Calculated properties

DFT-HSE06 run on monoclinic Ca4 Co7 Fe1 O24 Sr4 (space group No. 8) finished: theoretical VBM–CBM gap = 0.00 eV
r2SCAN+rVV10 run on trigonal In1 Sb2 Se3 (space group No. 164) finished: electronic DOS at the Fermi energy = 0.013 per eV per atom
DFT-r2SCAN run on monoclinic Ag1 Al5 Ga4 (space group No. 12) finished: free-carrier plasma frequency = 9.01 eV, r.m.s. Fermi speed = 12.5 ×10⁵ m/s, interconnect figure of merit ρλ = 8.06 ×10⁻¹⁶ Ω m², minimum plasma frequency = 7.83 eV, Drude plasma energy (maximum over directions) = 9.57 eV, electrical resistivity times electron mean free path (ρ·λ) for transport along the best axis = 7.22 ×10⁻¹⁶ Ω m²
DFT-r2SCAN run on monoclinic Au1 La8 Sn2 (space group No. 12) finished: interband part of Im ε(ω) at a photon energy of 0.5 eV = 79, interband part of Im ε(ω) at a photon energy of 0.75 eV = 53, interband part of Im ε(ω) at a photon energy of 1 eV = 41, interband part of Im ε(ω) at a photon energy of 1.25 eV = 32, interband part of Im ε(ω) at a photon energy of 1.5 eV = 28, interband part of Im ε(ω) at a photon energy of 2 eV = 18
r2SCAN+rVV10 shifted to the HSE06 gap run on K2ThBr6 (space group P21/c) finished: index of refraction at 4° to the a-axis for a wavelength of 589 nm = 1.79, index of refraction for b-polarized light (589 nm) = 1.80, index of refraction at 589 nm almost perpendicular to the ab-plane = 1.81
DFT-r2SCAN run on tetragonal Mn3 Ti5 (space group No. 123) finished: stiffness coefficient c11 = 245 GPa, stiffness coefficient c12 = 59.5 GPa, stiffness coefficient c13 = 71.9 GPa, stiffness coefficient c33 = 203 GPa, stiffness coefficient c44 = 23.6 GPa, stiffness coefficient c66 = 20.0 GPa
r2SCAN+rVV10 run on Rb2S2 (space group Immm) finished: stiffness coefficient c44 = 11.7 GPa, stiffness coefficient c55 = 2.6 GPa, stiffness coefficient c66 = 3.0 GPa
r2SCAN+rVV10 run on cubic Ag1 Pt4 Te8 (space group No. 216) (remark: metallic, and in good metals electrons carry most of the heat) finished: ratio of bulk to shear moduli (K/G) = 2.77, longitudinal wave velocity = 3.13 km s⁻¹, transverse sound velocity = 1.54 km s⁻¹, mean sound velocity v_m = 1.73 km s⁻¹, Debye temp. = 171 K, lower limit of lattice thermal conductivity = 0.38 W m⁻¹ K⁻¹
DFT-r2SCAN run on monoclinic Fe2 Ga1 Mn1 N1 (space group No. 12) finished: mean atomic volume = 11.5 A^3/atom
DFT-HSE06 run on NH4Li(H2PO4)2 (space group P21/c) finished: theoretical minimum direct energy gap = 7.60 eV, theoretical energy gap including spin-orbit interaction = 7.55 eV
DFT-r2SCAN run on rhombohedral B1 Be2 Cs1 F2 O3 (space group No. 155) finished: avg. Bader vol. (Cs) = 35.9 Å3, avg. Bader vol. (Be) = 1.4 Å3, avg. Bader vol. (B) = 1.7 Å3, avg. Bader vol. (O) = 15.5 Å3, avg. Bader vol. (F) = 16.7 Å3
DFT-r2SCAN run on orthorhombic Ag1 Cr1 Se4 Zr1 (space group No. 74) finished: normalized first moment of the occupied Se 4p projected density of states about the VBM = -2.97 eV